Simulation summary

According to SOGGA, MgCdZn2TeSe3 (Pm) (remark: doubtful: it includes the strain energy of another functional's geometry) has an energy of mixing ΔE_mix (reference states: MgCdZn2Te4 and MgCdZn2Se4, both in space group R3m) of 33.97 meV/atom.